Computed values

With RPBE + Boltzmann transport with electron-phonon scattering, we obtain for YPd2In (Fm-3m) (remark: the same calculation in r2SCAN missed its lab check on Hall coefficients for a constant mean free path; the lattice has imaginary phonons at 295 K in one or more functionals; may not be converged; the functionals disagree on the Hall coefficient's sign) a 295 K ordinary Hall coeff. (low field, − for electrons, + for holes) of -0.088 ×10⁻¹⁰ m³/C and a phonon-limited Hall mobility μ_H at 295 K of 0.42 cm²/Vs.
Calculations on YPdIn (#189) (r2SCAN structure) with r2SCAN + Boltzmann transport with a constant relaxation time (remark: this method missed its lab check on Hall coefficients for a constant mean free path; may not be converged; so anisotropic that a polycrystal's value can lie far from the mean) yield an ordinary Hall coefficient R_0 at 295 K in a weak field parallel to a (negative for electron-like carriers) of 1.80 ×10⁻¹⁰ m³/C, a normal Hall coefficient at 295 K in a weak magnetic field parallel to c (negative for n-type conduction) of 13.2 ×10⁻¹⁰ m³/C and an orientationally averaged weak-field ordinary Hall coefficient at 295 K of 5.61 ×10⁻¹⁰ m³/C.